Crystal, Space group, Method, Calculated E_gap [eV], observed
zinc-blende boron phosphide, "F-43m, cubic", HSE06@PBE, 1.96, band gap 2.0 eV (zinc blende)
vacancy-ordered double perovskite cesium hexachlorotungstate(IV), -, r²SCAN, 0.00, -